r²SCAN-D4//ωB97X-D3(BJ) gives the gas-phase ion-pair formation e⁻ + MgCpCl → MgCl⁺ + Cp⁻ + e⁻ (remark: not checked against measurements) a thermochemical threshold energy at 0 K of 9.54 eV.
ωB97M-V//ωB97X-D3(BJ) gives the gas-phase dissociative electron attachment e⁻ + GaH2(hmds) → GaH2 + hmds⁻ (hmds: bis(trimethylsilyl)amido) (remark: not checked against measurements) a thermochemical threshold energy at 0 K of 1.50 eV.
PBE0-D3(BJ)//ωB97X-D3(BJ) predicts that the gas-phase dissociative ionization e⁻ + HfCl3(hmds) → HfCl3 + hmds⁺ (rearranged) + 2 e⁻ (hmds: bis(trimethylsilyl)amido) (remark: not checked against measurements) has a thermochemical threshold energy at 0 K of 10.56 eV.
B2GP-PLYP-D3(BJ)//ωB97X-D3(BJ) predicts that the gas-phase dissociative electron attachment e⁻ + Pt(C2Me2)(CO)2 → Pt(C2Me2)(CO)⁻ + CO (C2Me2: 2-butyne) (remark: not checked against measurements) has a thermochemical threshold energy at 0 K of 0.69 eV.
r²SCAN-D4//ωB97X-D3(BJ) gives the gas-phase dissociative ionization e⁻ + Cu(nacnac)(SMe2) → Cu(nacnac) + Me2S⁺ + 2 e⁻ (nacnac: N,N'-dimethyl-2,4-pentanediiminato) (remark: not checked against measurements) a thermochemical threshold energy at 0 K of 9.54 eV.
CCSD(T)//ωB97X-D3(BJ) predicts that the gas-phase dissociative electron attachment e⁻ + Mg(NH2)(OtBu) → Mg(NH2) + OtBu⁻ (remark: not checked against measurements) has a thermochemical threshold energy at 0 K of 2.46 eV.
CCSD(T)//ωB97X-D3(BJ) predicts that the gas-phase ion-pair formation e⁻ + Ir(acac) → Ir⁺ + acac⁻ + e⁻ (acac: acetylacetonato) (remark: not checked against measurements; some of this molecule's thresholds have a large triples correction; includes a large, rough spin-orbit shift; a ground state's spin is unsure) has a thermochemical threshold energy at 0 K of 9.22 eV.
r²SCAN-D4//ωB97X-D3(BJ) gives the gas-phase dissociative ionization e⁻ + NbF4(NEtMe) → NbF3(NEtMe) + F⁺ + 2 e⁻ (remark: not checked against measurements) a thermochemical threshold energy at 0 K of 23.01 eV.
CCSD(T)//ωB97X-D3(BJ) gives the gas-phase dissociative ionization e⁻ + ZrCl2(NEtMe) → ZrCl(NEtMe) + Cl⁺ + 2 e⁻ (remark: not checked against measurements; a ground state's spin is unsure) a thermochemical threshold energy at 0 K of 18.36 eV.
PBE0-D3(BJ)//ωB97X-D3(BJ) predicts that the gas-phase dissociative ionization e⁻ + CoCp(CO)(thf) → Co(CO)(thf)⁺ + Cp + 2 e⁻ (thf: tetrahydrofuran) (remark: not checked against measurements; the double hybrid and the other functionals disagree; a ground state's spin is unsure) has a thermochemical threshold energy at 0 K of 8.57 eV.
PBE0-D3(BJ)//ωB97X-D3(BJ) predicts that the gas-phase ion-pair formation e⁻ + Pt(CO)2(py) → Pt(CO)2⁻ + pyridine⁺ + e⁻ (py: pyridine) (remark: not checked against measurements) has a thermochemical threshold energy at 0 K of 8.54 eV.
r²SCAN-D4//ωB97X-D3(BJ) predicts that the gas-phase dissociative ionization e⁻ + CoCp(py) → CoCp + pyridine⁺ + 2 e⁻ (py: pyridine) (remark: not checked against measurements) has a thermochemical threshold energy at 0 K of 10.64 eV.
CCSD(T)//ωB97X-D3(BJ) gives the gas-phase dissociative ionization e⁻ + MgCl(OtBu) → Mg(OtBu) + Cl⁺ + 2 e⁻ (remark: not checked against measurements) a thermochemical threshold energy at 0 K of 17.69 eV.
B2GP-PLYP-D3(BJ)//ωB97X-D3(BJ) gives the gas-phase dissociative ionization e⁻ + W(vtms)(CO)4 → W(CO)4⁺ + SiMe3(vinyl) + 2 e⁻ (vtms: vinyltrimethylsilane) (remark: not checked against measurements) a thermochemical threshold energy at 0 K of 10.55 eV.
CCSD(T)//ωB97X-D3(BJ) predicts that the gas-phase dissociative electron attachment e⁻ + VH(vinyl)3 → V(vinyl)3 + H⁻ (remark: not checked against measurements; some of this molecule's thresholds have a large triples correction) has a thermochemical threshold energy at 0 K of 1.39 eV.
B2GP-PLYP-D3(BJ)//ωB97X-D3(BJ) predicts that the gas-phase dissociative electron attachment e⁻ + CoCp(PF3) → CoCp + PF3⁻ (remark: not checked against measurements) has a thermochemical threshold energy at 0 K of 2.36 eV.
CCSD(T)//ωB97X-D3(BJ) gives the EI fragmentation GeCl₃(NCO) + e⁻ → [NCO]⁺ + GeCl₃ + 2e⁻ (gas phase) (remark: not checked against measurements) a thermochemical threshold energy at 0 K of 15.70 eV.
CCSD(T)//ωB97X-D3(BJ) gives the gas-phase dissociative electron attachment e⁻ + AsMe2(NEtMe) → AsMe2 + NEtMe⁻ (remark: not checked against measurements) a thermochemical threshold energy at 0 K of 1.85 eV.
r²SCAN-D4//ωB97X-D3(BJ) predicts that the gas-phase ion-pair formation e⁻ + ZrCl(NMe2)2 → ZrCl(NMe2)⁻ + NMe2⁺ (rearranged) + e⁻ (remark: not checked against measurements) has a thermochemical threshold energy at 0 K of 9.11 eV.
B2GP-PLYP-D3(BJ)//ωB97X-D3(BJ) predicts that the gas-phase dissociative electron attachment e⁻ + BMe2(CH2Ph) → BMe2⁻ + CH2Ph (remark: not checked against measurements; spin-contaminated) has a thermochemical threshold energy at 0 K of 4.02 eV.
ωB97M-V//ωB97X-D3(BJ) predicts that the gas-phase dissociative ionization e⁻ + WCl4(OiPr)2 → WCl4(OiPr)⁺ + OiPr + 2 e⁻ (remark: not checked against measurements) has a thermochemical threshold energy at 0 K of 10.87 eV.
B2GP-PLYP-D3(BJ)//ωB97X-D3(BJ) gives the gas-phase dissociative ionization e⁻ + LaCl2(NEt2) → LaCl2 + NEt2⁺ (rearranged) + 2 e⁻ (remark: not checked against measurements) a thermochemical threshold energy at 0 K of 8.83 eV.
PBE0-D3(BJ)//ωB97X-D3(BJ) predicts that the gas-phase dissociative ionization e⁻ + MgCl(NiPr2) → MgCl⁺ + NiPr2 + 2 e⁻ (remark: not checked against measurements) has a thermochemical threshold energy at 0 K of 10.72 eV.
CCSD(T)//ωB97X-D3(BJ) gives the AlH + rearranged NiPr₂⁺ + 2e⁻ channel in the electron ionization of gas-phase AlH(NiPr₂) (remark: not checked against measurements) a thermochemical threshold energy at 0 K of 7.11 eV.